Simulation summary

CsNa2Li2Cl5 [Amm2] was studied in DFT (r2SCAN), where its net magnetic moment μ equals 0.0 μB per atom.

Within DFT (r2SCAN), OsSeS [Pmn21] is found to have an ε_∞ of 16.76, a frequency of the lowest Γ-point optical mode of 116 cm⁻¹, a highest optical phonon frequency for q → 0 including the nonanalytic term of 433 cm⁻¹ and a Pekar factor 1/ε_∞ − 1/ε_0 of 0.0156.